Compound  Space group  Case  Theory  Remark  Energy of formation [eV per atom]
Ti6In2O  Fm-3m  -  SCAN  doubtful: it includes the strain energy of another functional's geometry  -0.87
Mg₂Al  P2₁/m  -  GGA-PBEsol  -  0.03
Y₄BSeS₂  Imma  ordering with Imma symmetry, 46% of pairs unlike  PET-MAD-S 1.6 (machine-learned potential)  -  -1.82
Cd₂SiTe₄  I4̄2m  -  GGA-PBEsol  -  -0.21
TiTaCo₃Ni  R3m  -  r²SCAN  doubtful  -0.20
C₂₀H₁₂Br₂N₄O₄  Cc  -  SevenNet-l3i5+D3(BJ) (machine-learned potential)  -  -0.17
Al6BSb7  R3m  -  PET-OMat-S (machine-learned potential)  -  0.01
KNaSrCaCl₆  R3  -  PBEsol+D3(BJ)  doubtful: it includes the strain energy of another functional's geometry  -2.49
NaSrCoH₆  F4̄3m  -  vdW-DF-C09  -  -0.55
CsMg₄SbP₂  P4/mmm  -  GGA-PBEsol  -  -0.56
InAl₄N₂As₃  R3m  -  GGA-PBEsol  -  -0.35
RuPN  Cm  -  r²SCAN  doubtful  -0.25